DFT results

[r2SCAN+rVV10] CuCoMnSe3 in P21/m: Co quadrupolar coupling magnitude = 51.6 MHz, highest pure quadrupole resonance frequency of cobalt = 10.9 MHz, electric field gradient Vzz at Mn = -2.06 ×10²¹ V/m², EFG asymmetry parameter η at the Mn site = 0.80, Mn quadrupolar coupling magnitude = 16.4 MHz, highest pure quadrupole resonance frequency of manganese = 4.49 MHz
[r2SCAN+rVV10] RbK4CuAs2 in P63/mmc: Cu quadrupolar coupling magnitude = 50.4 MHz, highest pure quadrupole resonance frequency of copper = 25.2 MHz, electric field gradient Vzz at As = 0.51 ×10²¹ V/m², EFG asymmetry parameter η at the As site = 0.00, As quadrupolar coupling magnitude = 3.82 MHz, highest pure quadrupole resonance frequency of arsenic = 1.91 MHz
[r2SCAN meta-GGA] BaSrAg2O4 in I4/mmm: O quadrupolar coupling magnitude = 9.95 MHz, highest pure quadrupole resonance frequency of oxygen = 2.95 MHz
[r2SCAN meta-GGA] LaNb2Co9 in R-3m: Nb quadrupolar coupling magnitude = 51.4 MHz, highest pure quadrupole resonance frequency of niobium = 8.57 MHz
[r2SCAN+rVV10] In2HfF6 in P-3m1: Hf quadrupolar coupling magnitude = 247 MHz, highest pure quadrupole resonance frequency of hafnium = 53.0 MHz, electric field gradient Vzz at F = 6.40 ×10²¹ V/m², EFG asymmetry parameter η at the F site = 0.01
[r2SCAN meta-GGA] BaMg2Sn2O7 in I4/mmm: Mg quadrupolar coupling magnitude = 3.87 MHz, highest pure quadrupole resonance frequency of magnesium = 1.16 MHz, electric field gradient Vzz at Sn = -4.17 ×10²¹ V/m², EFG asymmetry parameter η at the Sn site = 0.00
[r2SCAN meta-GGA] Na3Ca2SbO6 in Fddd: Sb quadrupolar coupling magnitude = 24.9 MHz, highest pure quadrupole resonance frequency of antimony = 7.34 MHz
[r2SCAN+rVV10] LaInSb2 in P4/mmm: In quadrupolar coupling magnitude = 107 MHz, highest pure quadrupole resonance frequency of indium = 17.9 MHz, electric field gradient Vzz at Sb = 30.7 ×10²¹ V/m², EFG asymmetry parameter η at the Sb site = 0.04, Sb quadrupolar coupling magnitude = 403 MHz, highest pure quadrupole resonance frequency of antimony = 121 MHz